DFT results

| formula | case | method | remark | energy relative to the bulk hexagonal (P-3m1) phase and free H2O at 0 K [meV per cation] |
|---|---|---|---|---|
| free-standing (11-20) film of 8 cation layers cut from hexagonal (P-3m1) La2O3 | indexed on a 3.9 × 3.9 × 6.1 Å cell, with 2 H2O taken up on each face per 41 Å² cell | r²SCAN+rVV10 | not checked against measurements | -8.1 |